* TaAlSi, (0001)-cut slab, ~11 Å thick, outermost Al replaced by Ga: PBEsol work function 4.0 eV
* MoCS in Cmc21, (010) surface, 5.0 Å film: r²SCAN work function 4.6 eV
* PdNi$_2$Al$_3$(110) surface in P4/mmm, thickness t = 8.2 Å: PBEsol work function 4.8 eV
* Y$_5$RhAu$_4$(101) surface in P4/mmm, thickness t = 10.3 Å: PBEsol work function 3.6 eV
* ZrTiCu, (110)-cut slab, ~9 Å thick, outermost Cu replaced by Ag: HISS (remark: doubtful) work function 3.8 eV
* Zr$_5$Ag(101) surface in P4/mmm, thickness t = 6.1 Å: r²SCAN work function 3.4 eV
* In$_2$BiTe(110) surface in Cmcm, thickness t = 9.1 Å: PBEsol work function 4.4 eV
* Sc$_2$RuBi(110) surface in P4/mmm, thickness t = 4.6 Å: r²SCAN+SOC work function 4.1 eV